First-principles data

compound & symmetry & case & method & result \\
\hline
InLa$_{3}$ & - & (111)-oriented slab, about 9 Å thick, with Mg for the outermost In & PBE & mean distance to the nearest neighbour 3.464 Å; height between the outermost atoms 5.760 Å; distance from a replaced site to the nearest atom of the rest of the film 3.483 Å \\
Ga2CS & R3m & (11-20) surface, 5.3 Å film & PBE & mean distance to the nearest neighbour 2.077 Å; distance between the film's outermost nuclei 3.903 Å; shortest distance between two atoms 1.946 Å \\
orthorhombic PtSi & Pnma & (100) surface, 5.6 Å film & PBEsol & mean distance to the nearest neighbour 2.368 Å; distance between the film's outermost nuclei 4.523 Å; shortest distance between two atoms 2.354 Å \\
tetragonal PdSi(001) surface & P4/nmm, no. 129 & 5.0 Å film & PBE & mean distance to the nearest neighbour 2.462 Å; distance between the film's outermost nuclei 3.080 Å; shortest distance between two atoms 2.462 Å \\
orthorhombic TaTi(100) surface & Cmmm, no. 65 & 6.5 Å film & PBEsol & mean distance to the nearest neighbour 2.727 Å; distance between the film's outermost nuclei 4.686 Å; shortest distance between two atoms 2.713 Å \\
hexagonal Al$_{4}$P$_{2}$S$_{3}$(11-20) surface & P-6m2, no. 187 & 11.3 Å film & PBE & mean distance to the nearest neighbour 2.295 Å; distance between the film's outermost nuclei 11.22 Å; shortest distance between two atoms 2.183 Å \\
hexagonal WN(10-10) surface & P6$_{3}$mc, no. 186 & 10.0 Å film & PBEsol & mean distance to the nearest neighbour 1.986 Å; distance between the film's outermost nuclei 8.698 Å; shortest distance between two atoms 1.953 Å \\
trigonal B$_{3}$P$_{2}$Sb(11-20) surface & P3m1, no. 156 & 6.8 Å film & PBE & mean distance to the nearest neighbour 1.977 Å; distance between the film's outermost nuclei 6.181 Å; shortest distance between two atoms 1.898 Å \\